First-principles data

[r²SCAN] beta′-Ni₂TiAl: imaginary part of the dielectric constant due to interband transitions at 0.5 eV = 35, imaginary part of the dielectric constant due to interband transitions at 0.75 eV = 45, imaginary part of the dielectric constant due to interband transitions at 1 eV = 22, imaginary part of the dielectric constant due to interband transitions at 1.25 eV = 12, imaginary part of the dielectric constant due to interband transitions at 1.5 eV = 9.1, imaginary part of the dielectric constant due to interband transitions at 2 eV = 15
[r2SCAN+rVV10] Br2 Te2 Tl2 U1 [P1̄]: hull distance = 121 meV/atom, atomization energy per atom = 3.55 eV atom⁻¹, density = 6.96 g cm⁻³, spin-orbit-corrected formation energy per atom = -0.839 eV atom⁻¹
[r²SCAN] Sc4CS [C2/m]: main component V_zz of the EFG tensor at C = 0.24 ×10²¹ V/m², electric field gradient asymmetry η at the carbon nucleus = 0.34, main component V_zz of the EFG tensor at S = -0.92 ×10²¹ V/m², electric field gradient asymmetry η at the sulfur nucleus = 0.56, absolute value of eQV_zz/h at the sulfur nucleus = 1.55 MHz, highest nuclear quadrupole resonance frequency of sulfur = 0.816 MHz
[r²SCAN] AgPtO2 [C2/m]: mean Ag Bader volume = 18.0 Å^3, mean Pt Bader volume = 14.2 Å^3, mean O Bader volume = 10.2 Å^3
[r²SCAN] YNi2Zn9 [I41/amd]: V/N = 14 Å^3/atom
[r2SCAN+U] CaCuGeO₄·H₂O [P2₁/c]: absolute value of eQV_zz/h at the germanium nucleus = 21.8 MHz, highest nuclear quadrupole resonance frequency of germanium = 3.49 MHz
[HSE] Ba4 O12 Pt1 Re2 [C2/m]: theoretical minimum direct band gap = 2.11 eV, theoretical E_g (with SOC) = 1.66 eV, theoretical minimum direct band gap with spin-orbit coupling = 1.90 eV
[r²SCAN] Np1 Os2 [Fd3̄m], 237Np Mössbauer resonance: isomer shift (IS) at the Np site relative to NpAl₂ = -12 mm/s, Np quadrupole coupling constant = 0.00 mm/s
[r2SCAN+U] Cr1 Mn1 O6 Tl1 [C2]: number of electrons in occupied 6s states per Tl atom = 0.8, thallium 6s band centre (filled states only, valence band top at zero) = -5.95 eV, number of electrons in occupied 6p states per Tl atom = 0.6, thallium 6p band centre (filled states only, valence band top at zero) = -4.09 eV, number of electrons in occupied 3d states per Mn atom = 4.8, manganese 3d band centre (filled states only, valence band top at zero) = -4.24 eV
[r²SCAN] Pd4 Sb4 Ti1 Zr2 [I4̄2m]: ratio of bulk modulus to shear modulus = 2.53, v_l = 4.73 km/s, transverse wave speed c_T = 2.40 km/s, mean acoustic wave velocity = 2.69 km/s, Debye temperature = 285 K, κ_L,min = 0.67 W m-1 K-1
[r²SCAN] B20 Ni21 Sn1 [Pm3̄m]: Fermi-level density of states = 0.49 per eV per atom
[r2SCAN+U] monoclinic iron(III) niobate [P2/c]: electron effective mass m_n* (density of states) = 14 m0, N_c at 300 K = 1.3e+21 per cm³, energy difference from the first conduction band to the next with the same spin = 0.00 eV, hole effective mass = 2.4 m0, valence band DOS mass = 4.2 m0, N_V (300 K) = 2.2e+20 per cm³
[r²SCAN] As4 Cs6 O28 U5 [P1̄]: bulk modulus K = 36 GPa
[r²SCAN] Ir1 Mg2 Pd1 [Fm3̄m]: unscreened plasma energy of the conduction electrons = 6.54 eV, lowest plasmon energy = 15.45 eV, quasi-static Q_LSPR (−ε_1/ε_2) at 633 nm = 0.69, total solar absorptance of an opaque surface = 31 %, luminous transmittance T_lum for a 10 nm thin film = 29 %, average imaginary part of the interband relative permittivity (800–2500 nm) = 27
[r2SCAN+rVV10] K1 Np1 Po2 [R3̄m]: V/N = 39 Å^3/atom
[r²SCAN] B1 Ca1 Y1 [Cmcm]: main component V_zz of the EFG tensor at B = -0.73 ×10²¹ V/m², electric field gradient asymmetry η at the boron nucleus = 0.12, absolute value of eQV_zz/h at the boron nucleus = 0.720 MHz, highest nuclear quadrupole resonance frequency of boron = 0.361 MHz
[r2SCAN+rVV10 shifted to the HSE06 gap] Co1 K5 O2 Te1 [P4/mmm]: refractive index perpendicular to the c axis at 589 nm = 2.09, index of refraction for c-polarized light (589 nm) = 1.85
[r²SCAN] Al2 C2 V3 W1 [P3m1]: N(E_F) including spin-orbit coupling = 0.52 per eV per atom, cohesion energy calculated with SO coupling = 5.94 eV atom⁻¹
[r2SCAN+rVV10] I7 Pa3 Te1 [P3m1]: number of electrons in occupied 6d states per Pa atom = 2.6, number of electrons in occupied 5f states per Pa atom = 1.8, protactinium 5f band centre (filled states only, valence band top at zero) = -0.80 eV, number of electrons in occupied 5s states per Te atom = 1.7, tellurium 5s band centre (filled states only, valence band top at zero) = -10.75 eV, number of electrons in occupied 5p states per Te atom = 4.2
[r2SCAN+SOC] C₁₄H₁₆O₂ [P1̄]: energy separation of the spin-split valence bands = 0.00 meV, valence-band spin-splitting strength α_v = 0.00 eV Å, spin splitting of the conduction band = 0.00 meV, spin-splitting coefficient α for conduction electrons = 0.00 eV Å
[r²SCAN] Ag2 Al1 Ca1 Ga1 [Imm2]: real part of the dielectric function at 633 nm = -8.2, Im(ε) at 633 nm = 16
[r²SCAN] Ra3EuNb2O9 [P-3m1]: theoretical E_g (with SOC) = 0.00 eV
[r²SCAN] La2 Pd3 Pt1 Sn2 [P3m1]: shortest Pd–Sn distance = 2.76 angstrom, shortest Pt–Sn distance = 2.76 angstrom, shortest La–Pd distance = 3.06 angstrom
[r2SCAN+rVV10] Br5 Ca1 Cs1 Rb2 [Immm]: m_e* along c = 0.39 m0, electron effective mass along a = 0.41 m0, electron effective mass along [010] = 0.45 m0
[r2SCAN+rVV10] Ge1 Sn1 Te3 [P3̄1m]: elastic constant C11 = 61.1 GPa, elastic constant C12 = 24.9 GPa, elastic constant C13 = 15.7 GPa, elastic constant C33 = 33.9 GPa, elastic constant C44 = 8.5 GPa, elastic constant C15 = 5.3 GPa
[r2SCAN+U] K3Cu2CoF9 [P4/mmm]: number of electrons in occupied 2p states per F atom = 5.8, fluorine 2p band centre (filled states only, valence band top at zero) = -3.79 eV
[HSE] Bi2 Ca1 Hf1 O6 [R3]: theoretical minimum direct band gap = 4.37 eV, theoretical E_g (with SOC) = 3.69 eV, theoretical minimum direct band gap with spin-orbit coupling = 3.74 eV
[HSE] Ag4 Cl3 I1 [I4̄2m]: theoretical minimum direct band gap = 2.56 eV, theoretical E_g (with SOC) = 2.47 eV, theoretical minimum direct band gap with spin-orbit coupling = 2.47 eV
[r2SCAN+U] Cu2 Ni1 O24 P6 V3 [P1]: electron effective mass m_n* (density of states) = 4.4 m0, N_c at 300 K = 2.3e+20 per cm³, energy difference from the first conduction band to the next with the same spin = 0.32 eV, separation between E_c↑ and E_c↓ = 1.62 eV, hole effective mass = 50 m0, valence band DOS mass = 12 m0
[r2SCAN+rVV10] Se1 Te2 Zr2 [P3̄m1] (remark: metallic, and in good metals electrons carry most of the heat): ratio of bulk modulus to shear modulus = 1.80, v_l = 3.29 km/s, transverse wave speed c_T = 1.86 km/s, mean acoustic wave velocity = 2.07 km/s, Debye temperature = 206 K, κ_L,min = 0.44 W m-1 K-1
[r2SCAN shifted to the HSE06 gap] Ca4 S3 Se1 [P2/c]: absorption threshold for vertical transitions at α = 1 μm⁻¹ = 4.07 eV, theoretical E_onset − E_g = 0.82 eV, absorption threshold for vertical transitions at α = 10 μm⁻¹ = 4.20 eV, absorption coefficient at 589 nm from direct transitions = 0.00 per μm, photovoltaic efficiency limit of a 0.5 μm film from direct optical transitions = 0.1 %
[r²SCAN] Au7 Cu2 [P6̄2m]: imaginary part of the dielectric constant due to interband transitions at 0.5 eV = 101, imaginary part of the dielectric constant due to interband transitions at 0.75 eV = 54, imaginary part of the dielectric constant due to interband transitions at 1 eV = 19, imaginary part of the dielectric constant due to interband transitions at 1.25 eV = 8.9, imaginary part of the dielectric constant due to interband transitions at 1.5 eV = 5.4, imaginary part of the dielectric constant due to interband transitions at 2 eV = 7.8